We ran r²SCAN on SrCa3O4 in Pm-3m, #221 ((001) plane strained biaxially by +1%) and found that its ρ is 3.778 g/cm3, its mean nearest-neighbour (NN) spacing is 2.438 angstrom, its shortest Sr–X distance (X in the first shell) is 2.438 angstrom, its longest Sr–neighbour distance in the first coordination sphere is 2.475 angstrom and its lattice strain perpendicular to the (001) planes is -0.512 %.
We ran r²SCAN on In2Al5As5Bi2 in R3m, #160 (remark: without LO-TO splitting) and found that its highest-frequency Γ mode without LO–TO splitting is 374 cm^-1.
We ran G0W0+BSE on K2NbSbO6 in Fm-3m (on the lattice of K2NbBiO6) and found that its index of refraction at 589 nm (excitons included) is 2.238.
We ran GGA-PBEsol on TaNb3TiN5 in P3m1, #156 and found that its incompressibility is 328 GPa.
When Ba2CuNiO4 in C2/m, #12 ((001) plane strained biaxially by -3%) is calculated with TASK, the net spin moment is 0.1 μ_B/atom.
When PbSiGe2 in Pmm2, #25 (using the SnSiGe2 cell parameters) is calculated with HISS (remark: doubtful), the calculated E_g (direct) is 0.348 eV.
We ran r2SCAN+D3(BJ) on Sb3AsS2Se4 in Cm and found that its cell volume per atom is 26 Å3/atom.
When Zn6S3TeSe2 in C2, #5 is calculated with GGA-PBEsol, the electron band mass is 0.13 m0.